When YZrI6 in R32 is calculated with r2SCAN+rVV10, the E_form is -1.35 eV/atom.

We ran DFT-r2SCAN on NpPt₂Ge₂ in P4/nmm, #129 and found that its E_form is -0.82 eV/atom.

When half-Heusler ThRhSb is calculated with DFT-PBE, the E_form is -1.04 eV/atom.

When CsNdMo2O8 in Pccm is calculated with r2SCAN+rVV10, the E_form is -2.65 eV/atom.